DFT results

| formula | space group | method | height above the crystal of the lowest other structure found, in a learned potential at its own relaxed structures [meV per atom] |
|---|---|---|---|
| In1 Ir2 Th2 | P4/mbm | the learned potential PET-MAD | 10 |
| F6 Pt1 Xe1 | P-1 | the learned potential PET-MAD | 21 |